Computed values

Task: estimate the HSE06 result for the (010) face of monoclinic Zn₅SSe₂Te₂ [Cm] (6.1 Å film).
Answer: ionisation energy 6.06 eV